DFT results

DFT-r2SCAN run on Y4TeS5 (C2/m, no. 12) finished: shear modulus = 25 GPa, Young's modulus = 63 GPa
DFT-r2SCAN run on LiEuSn intermetallic (P-6m2, no. 187) finished: shear modulus = 29 GPa, Young's modulus = 68 GPa
DFT-r2SCAN run on mercury cadmium oxide HgCd4O5 (I4/m, no. 87) finished: shear modulus = 43 GPa, Young's modulus = 118 GPa
r²SCAN+U run on europium gadolinium copper oxide EuGdCuO4 (I4mm, no. 107) finished: shear modulus = 70 GPa, Young's modulus = 183 GPa
r²SCAN+U run on magnesium tantalum oxide MgTa2O6 (Pc, no. 7) finished: shear modulus = 80 GPa, Young's modulus = 199 GPa
DFT-PBEsol run on V3GeN (Cmcm, no. 63) finished: shear modulus = 91 GPa, Young's modulus = 238 GPa
DFT-r2SCAN run on calcium tantalum molybdenum oxide Ca2TaMoO6 (P21/c, no. 14) finished: shear modulus = 88 GPa, Young's modulus = 227 GPa
r²SCAN+rVV10 run on cerium zirconium oxide Ce4ZrO10 (R-3m, no. 166) finished: shear modulus = 87 GPa, Young's modulus = 228 GPa